Calculated properties

Sc3In3ZrSe8 (R-3m), interstitial H, in the growth that favours it most by r2SCAN+rVV10 with HSE06 band edges -> formation energy with Fermi level at valence band top (charge 0) 1.41 eV, formation energy with Fermi level at valence band top (charge -1) 1.41 eV
monoclinic calcium gallate, (001) slab, top layer 2 O, then O, O, CaGa, CaGa, Ga, Ga, O, O, 2 O, 2 O, O, O, Ga, Ga, CaGa and Ga, from the bulk band edges by HSE06 -> ionization potential 7.97 eV